Crystal & Symmetry & Method & Shear modulus of elasticity [GPa] & Young's modulus [GPa] & Poisson's ratio & Mass density [g/cm3] & Bulk modulus −V(∂P/∂V) [GPa] & Universal anisotropy index A^U \\
\hline
Sr3MgAl8 & R3m & r²SCAN & 23.2 & 61.0 & 0.31 & 3.11 & 54.2 & 0.56 \\